Simulation summary

We ran r2SCAN on r2SCAN+rVV10 geometries on a surface Hf atom (bonded to 5 O and F, and to 2 F of the adsorbate; 1.4 Å below the adsorbate-free surface's top heavy atom) beside reacted F2 (split into 2 × F (on Hf)) on fluorinated m-HfO₂(001) with 7.6 bridging F/nm² (θ = 0.95 nm⁻²) (remark: one of several forms of this termination; the surface is metastable, as it has a lower form; other products may be lower) and found that its initial-state Bader charge of Hf (no core hole) is 2.69 e and its final-state Bader charge of Hf, including the core-hole charge is 2.86 e.